DFT results

| Formula | Space group | Functional | Largest magnitude of the magnetisation integrated over one V-centred atomic sphere [μ_B] |
|---|---|---|---|
| Sr3LaV4O12 | I4/m, no. 87 | HSE | 1.17 |